| Compound | Space group | Functional | Remark | θD^el [K] |
|---|---|---|---|---|
| Li2TaNbO6 | R3 | MACE-MPA-0 (machine-learned potential) | - | 510.0 |
| InGaN2 | P-4m2 | PBEsol+D3(BJ) | - | 460.2 |
| Ga2AlInAs2Bi2 | Pm | PET-MAD-S 1.6 (machine-learned potential) | - | 229.7 |
| TiGe2SiO8 | Pmmn | MACE-MPA-0 (machine-learned potential) | - | 814.6 |
| Cd4TeS3 | P-43m | PBE | - | 196.3 |
| SiGeC2 | P-4m2 | r2SCAN | - | 911.1 |
| BaSrTiSnO6 | I-4 | SevenNet-l3i5+D3(BJ) (machine-learned potential) | - | 520.3 |
| Ca3Ag3AsP2 | P-62m | PBEsol | - | 355.7 |
| B2 TaW | - | rev-vdW-DF2 | - | 280.1 |
| InScGaN3 | Cm | MACE-MPA-0 (machine-learned potential) | - | 425.6 |
| MgCd2ZnSe4 | I-4 | PBEsol | - | 212.2 |
| In3Ga2Sb5 | C2 | PBEsol | doubtful | 198.1 |
| LiAgTa2O6 | R32 | LDA | - | 428.9 |
| Cs4CdPb3Br12 | Im-3m | PET-OMat-S (machine-learned potential) | - | 128.3 |
| Sn2AuAg4In5 | Cm | PET-MAD-S 1.6 (machine-learned potential) | - | 148.5 |
| CdMg3O4 | Pm | MACE-MPA-0 (machine-learned potential) | - | 424.9 |
| In2AsO5 | P-1 | MACE-MPA-0 (machine-learned potential) | - | 367.0 |
| Hf2TaNb2CN4 | Cm | PET-OMat-S (machine-learned potential) | - | 477.5 |
| ScCu2AlO4 | C2/m | PBEsol | - | 518.8 |
| GaAl5P2As4 | Cm | MACE-MPA-0+D3(BJ) (machine-learned potential) | - | 389.1 |
| Cd6SeS2Te3 | P31m | PBE | - | 172.1 |
| Ge3Si3N8 | R-3m | PBE | - | 963.0 |
| HfVO4 | Pc | PBE | - | 504.8 |
| ScInO3 | R-3 | LDA | - | 528.2 |
| Sn2SiGe3 | Cm | PBE | - | 292.5 |
| Zr2GeSi3N8 | C2/m | MACE-MPA-0 (machine-learned potential) | - | 717.3 |
| In2PAs | Pmn21 | PET-OMAD-S (machine-learned potential) | - | 253.8 |
| BaCa5 | C2/m | PBE | - | 175.3 |
| SnGeCSi2 | Cm | MACE-MPA-0 (machine-learned potential) | - | 311.2 |
| Hf2TiSi3O12 | P2 | MACE-MPA-0 (machine-learned potential) | - | 325.5 |
| CsGaS2-mC16 | C2/c | PBEsol | - | 156.4 |
| CsSrBrCl2 | P4mm | PBEsol | - | 158.5 |